crystal, symmetry, theory, result
Sr3Pm2UP6, #12, r²SCAN+rVV10, b-axis electron effective mass 6.4 m0; m_e* (12° from [100]) 8.1 m0; m_e* (12° from c*) 9.2 m0
Sr2YCu2CoO7, #46, r²SCAN+U, electron m* (∥ c) 0.74 m0; b-axis electron effective mass 0.74 m0
K4MgCl6, #167, r²SCAN+rVV10, m_e* (∥ ab) 0.46 m0; electron m* (∥ c) 0.43 m0
Li5Br4Cl, #156, DFT (r2SCAN), m_e* (∥ ab) 0.46 m0; electron m* (∥ c) 2.5 m0
RbMgRhCl6, #149, r²SCAN+rVV10, m_e* (∥ ab) 10 m0; electron m* (∥ c) 8.8 m0
Ba2Sb2O5, #62, DFT (r2SCAN), electron m* (∥ c) 0.25 m0; b-axis electron effective mass 3.8 m0; conduction-band effective mass along a 12 m0
Na3Y3PaSe8, R-3m, r²SCAN+rVV10, m_e* (∥ ab) 0.87 m0; electron m* (∥ c) 0.96 m0
Mg4VO5, #87, r²SCAN+U, m_e* (∥ ab) 0.37 m0; electron m* (∥ c) 0.41 m0